Simulation summary

| formula | space group | system | method | result |
|---|---|---|---|---|
| Ga4Re25 | No. 217 | - | DFT (r2SCAN) | cell volume per atom 15.0 Å³ per atom |
| Pt12Si5 | No. 85 | - | DFT (r2SCAN) | bulk modulus B_0 219 GPa |
| LiO6SbSnZn | No. 34 | - | r²SCAN+rVV10 | bulk modulus B_0 152 GPa |
| AlB6Mn5 | No. 47 | element: Al | DFT (r2SCAN) | γ (most stable face and termination) 1.68 J m⁻²; Φ (lowest-energy face, lowest-energy termination) 4.10 eV; Al fraction of the lowest-energy surface in top view 87 % |
| Hf3O8Sn | No. 47 | (010) surface plane | DFT (r2SCAN) | γ_surf 1.34 J m⁻² |
| C2La10N5O3 | No. 12 | (001) surface plane | r²SCAN+rVV10 | WF 2.63 eV |
| N2TaTi | No. 8 | - | DFT (r2SCAN) | cell volume per atom 10.8 Å³ per atom |
| CaF2-type nickel disilicide | - | (311) surface plane, without spin polarization | DFT (r2SCAN) | γ_surf 1.39 J m⁻² |
| Hf11N10Sn2 | No. 194 | - | DFT (r2SCAN) | equilibrium crystal shape (ECS) elongation 1; Wulff shape flatness 4.28; percentage of total facet area from the dominant form in the equilibrium morphology 70 %; surface energy weighted by Wulff facet area fractions 0.81 J m⁻²; ΔE_f (5 nm particle) -1.545 eV atom⁻¹; sphericity of the Wulff shape 0.63 |
| Rh2Si3Te3 | R-3 | - | r²SCAN+rVV10 | cell volume per atom 21.3 Å³ per atom |
| BiRbS2 | No. 166 | (10-17) surface plane | r²SCAN+rVV10 | γ_surf 0.43 J m⁻² |
| IMgSbSr | No. 156 | - | DFT (r2SCAN) | bulk modulus B_0 31 GPa |